Simulation summary

Crystal, Space group, Case, Functional, Result
TiAl2, Cmmm, -, MACE-MPA-0 (machine-learned potential), ΔHf -0.43 eV/atom
trigonal ordered Mo0.5W0.5Al5, "P312, No. 149", 1/1 superlattice, DFT-r2SCAN, mean atomic volume 15.1 Å³/atom
trigonal B2 C2 Li1 Na1, "P-3m1, No. 164", 1/1 superlattice, DFT (LDA), computed bandgap energy 1.00 eV
SrInSnH, P3m1, -, DFT-r2SCAN, hole effective mass (harmonic mean over directions) 0.093 m_e